Calculated properties

At the r²SCAN level, PaPt2Sn2 (P2_1/m, no. 11) shows a formation enthalpy of -0.63 eV atom⁻¹. According to r2SCAN+rVV10, AlSCl (P3m1, no. 156) (remark: without LO-TO splitting) has a highest-frequency Γ mode without LO–TO splitting of 582 1/cm. At the PBE level, CeFe5P3 (Cmcm, no. 63) shows a largest local moment of 2.10 μ_B, a magnetization of 0.00 T, a magnitude of the spin polarization at the Fermi level of 0.0 % and an energy of the lowest non-ferromagnetic order relative to the ferromagnetic state of -11 meV per magnetic atom. At the r2SCAN+D4 level, H6Si2O (P2_1, no. 4) shows a magnetization M of 0.00 μB per atom. At the PBE level, La4O4SeS (P2/m, no. 10) shows a D_calc of 5.93 g/cm^3, an energy above the convex hull of competing phases of 4 meV/atom and an atomization energy per atom of 6.63 eV atom⁻¹. According to r2SCAN+rVV10, Li5BiI2 (R3m, no. 160) has a D_calc of 3.76 g/cm^3 and an atomization energy per atom of 2.64 eV atom⁻¹. At the r2SCAN+rVV10 level, Rb2HfOF4 (C2/m, no. 12) shows a formation enthalpy of -3.59 eV atom⁻¹. At the r2SCAN+U level, LiMnRuBr6 (P312, no. 149) shows a formation enthalpy of -1.00 eV atom⁻¹. According to r²SCAN, PmH3 (Fm-3m, no. 225) has a volume per atom of 9.6 Å^3/atom. According to r²SCAN, NaTlCl4 (P2_1/c, no. 14) has a D_calc of 3.78 g/cm^3, an energy above the convex hull of competing phases of 13 meV/atom and an atomization energy per atom of 2.67 eV atom⁻¹. According to r²SCAN, TaPdAl (P-62c, no. 190) has a formation enthalpy of -0.39 eV atom⁻¹. According to r2SCAN+U, MnO (P6_3/m, no. 176) has a D_calc of 3.68 g/cm^3 and an energy above the convex hull of competing phases of 101 meV/atom. In the lab, MnO (manganosite, cubic, Fm-3m) shows a density of 5.37 g/cm³. According to r2SCAN+rVV10, KH2AsO4 (Cc) has a D_calc of 2.95 g/cm^3, an energy above the convex hull of competing phases of -27 meV/atom and an atomization energy per atom of 4.01 eV atom⁻¹. Measurements on KH2AsO4 (I-42d) find a density of 2.867 g/cm³ (specific gravity). According to r²SCAN, YRhSi (P-62m, no. 189) has a formation enthalpy of -1.03 eV atom⁻¹. At the r2SCAN+rVV10 level, La3I7 (P-3, no. 147) shows a magnetization M of 0.00 μB per atom. At the RPBE level, GdO(OH) (Pmn2_1, no. 31) (compare: structure) shows a V0 (RPBE) of 12.04 Å^3/atom, a RPBE formation energy of -2.394 eV atom⁻¹ and a maximum local magnetic moment (RPBE) of 6.82 μ_B. According to r²SCAN, Fe3Al2Ge3 (P-1) has a magnetization M of 0.00 μB per atom. According to r²SCAN, Ti2MnSi2 (Immm, no. 71) has a D_calc of 4.74 g/cm^3, an energy above the convex hull of competing phases of 53 meV/atom, an atomization energy per atom of 5.05 eV atom⁻¹ and a Fermi-level density of states of 0.29 per eV per atom. According to r²SCAN, SrGe(BO3)2 (Pa-3, no. 205) (spin polarization neglected) has a D_calc of 4.58 g/cm^3 and an atomization energy per atom of 5.98 eV atom⁻¹. At the a calculation of effective masses (r2SCAN on HSE06's structure, without spin-orbit coupling) level, Ca2CdP2 (Cmc21) shows a m*e along the lightest axis of 0.20 m_0, a maximum directional electron effective mass of 1.31 m_0, an electron density-of-states effective mass of 0.78 m_0, a splitting between the lowest and next conduction bands at the conduction band minimum of 1.01 eV, a minimum energy separation to the next conduction band for states near the CBM of 0.00 eV and a ⟨mh*⟩ of 0.51 m_0. According to r2SCAN+rVV10, Na2RuIrO6 (R-3, no. 148) has a largest local moment of 1.39 μ_B and a magnetization of 0.00 T. At the r²SCAN level, Gd3Sn (Pm-3m, no. 221) shows an incompressibility of 52 GPa. At the r2SCAN+rVV10 level, Ba2AgAlS4 (P-1, no. 2) shows a volume per atom of 25.4 Å^3/atom. At the r²SCAN level, U2Ru3Pt3 (Pmmm, no. 47) shows a formation enthalpy of -0.61 eV atom⁻¹.